| formula | space group | case | functional | remark | result |
|---|---|---|---|---|---|
| tetragonal NaHS (sodium bisulfide) | I4/m | -1.2% (001) biaxial strain | GW (G₀W₀@r2SCAN) | - | calculated band gap 5.0 eV |
| YSc2 | R-3m | - | r2SCAN | - | ρλ perpendicular to the c-axis 12.63 10⁻¹⁶ Ω m²; c-axis resistivity–mean free path product 13.05 10⁻¹⁶ Ω m² |
| Be2CuAlTe4 | I-42m | - | HISS | - | wavenumber of the lowest-lying optical phonon at the Brillouin zone centre (negative if imaginary) 81.40 cm-1 |
| rhombohedral BrHILa | R3m | - | HSE06+D3 | - | calculated direct gap Eg,dir 4.497 eV |
| trigonal HfO₈SrV₂ | P3̄m1 | - | r2SCAN+D3(BJ) | without LO-TO splitting | maximum zone-center phonon frequency (no LO-TO splitting) 993 cm-1 |
| monoclinic AlAsB₃Sb₃ | Cm | - | r2SCAN | - | formation energy per atom 0.2 eV/atom |
| BiInO3 | Pnma | - | HSE06 | - | calculated band gap 3.7 eV |
| α-ThSi2-type lanthanum disilicide | I4₁/amd | - | BEEF-vdW | - | cell volume per atom 22 A^3/atom |
| vanadium aluminium carbide MAX phase | - | -1% (112̄0) biaxial strain | MACE-MPA-0 (machine-learned potential) | - | E_strained − E_unstrained 2.585 meV/atom; average in-plane normal stress (+ tensile, − compressive) -3.459 GPa |
| Ta3NbRu4 | Imm2 | - | LDA | doubtful: it includes the strain energy of another functional's geometry | formation energy per atom -0.3 eV/atom |
| rhombohedral AuBi₂Ga | R3m | - | HSE06 | without LO-TO splitting | maximum zone-center phonon frequency (no LO-TO splitting) 184 cm-1 |
| tetragonal AlYZr₂ | P4/mmm | - | rVV10 | - | calculated band gap 0.0 eV |
| 1T-hafnium(IV) selenide | - | - | r2SCAN+D3(BJ) | - | cell volume per atom 25 A^3/atom |
| orthorhombic Al₃Cu₂NiScY₂ | Amm2 | - | HSE06 | - | average DOS within approximately ±0.2 eV of the Fermi level 0.575 states/eV per atom |
| tetragonal CdH₅Rb₃ | I4/mcm | - | rev-vdW-DF2 | - | calculated band gap 3.1 eV |
| Hf3S2SeTe3 | R3 | -3% biaxial strain in the (0001) plane | HSE06+D3(BJ) | - | average DOS within approximately ±0.2 eV of the Fermi level 0.179 states/eV per atom; E_strained − E_unstrained 17.62 meV/atom; average in-plane normal stress (+ tensile, − compressive) -3.867 GPa |
| LaRu2SiAs | I4mm | +1% biaxial strain in the (001) plane | HSE06 | without LO-TO splitting | maximum zone-center phonon frequency (no LO-TO splitting) 365 cm-1 |
| trigonal Cd₃S₂Se₄Sn₃ | P3̄m1 | - | PBEsol | - | formation energy per atom -0.5 eV/atom |
| rhombohedral MgSc₂Te₄ | R3̄m | - | BEEF-vdW | - | bulk modulus B 18 GPa |
| hexagonal HfSi (hafnium monosilicide) | P6₃/mmc | - | r2SCAN+SOC | - | average DOS within approximately ±0.2 eV of the Fermi level 0.150 states/eV per atom; relative energy E_rel (reference: Cmcm structure) 649.1 meV/atom |
| monoclinic F₈InPd₂ | C2/m | under uniaxial strain of -1% in the [010] direction | r2SCAN | - | longest center-to-vertex distance in the In coordination polyhedron 2.083 angstrom; average lateral strain 0.374 % |
| tetragonal Hf₃O₈Sn | I4̄2m | (001)-plane biaxial strain: +3.6%, cell clamped out of plane | PBEsol | without LO-TO splitting | maximum zone-center phonon frequency (no LO-TO splitting) 641 cm-1 |
| monoclinic CdMgSeTe₂Zn | C2 | - | PET-OMat-S (machine-learned potential) | - | bulk modulus B 40 GPa |
| CdHg3Sn4Se4 | P3m1 | - | MACE-MPA-0 (machine-learned potential) | doubtful: it relaxed to a cell whose proportions differ from the given one's by over 8% | G_VRH 5.48 GPa; Young's modulus E in the Hill approximation 14.66 GPa; elastic stiffness coefficient c11 30.93 GPa; elastic stiffness coefficient c12 11.89 GPa; elastic stiffness coefficient c13 13.02 GPa; elastic stiffness coefficient c33 13.24 GPa |